Computed values

With PBE, we obtain for Na2PdC2 (#164) (+2% biaxial strain in (0001), no Poisson relaxation) a strain energy of 1.777 meV/atom and an average in-plane normal stress (+ tensile, − compressive) of 1.193 GPa.
Calculations on ilmenite-type lithium niobate (#148) (+2.4% (0001) biaxial strain) with PBE yield a strain energy of 10.86 meV/atom and an average in-plane normal stress (+ tensile, − compressive) of 6.308 GPa.
Calculations on ordered Hf0.25Zr0.75O2 (#115) (+1.6% biaxial strain in (110), no Poisson relaxation) with SevenNet-0 (machine-learned potential) yield a strain energy of 6.512 meV/atom and an average in-plane normal stress (+ tensile, − compressive) of 5.392 GPa.
Calculations on a two-dimensional (2D) nanosheet of indium monosulfide (+6% in-plane biaxial strain) with PBEsol+D3 yield a strain energy of 50.64 meV/atom and a mean in-plane stress (σxx + σyy)/2 (negative in compression) of 3.729 N/m.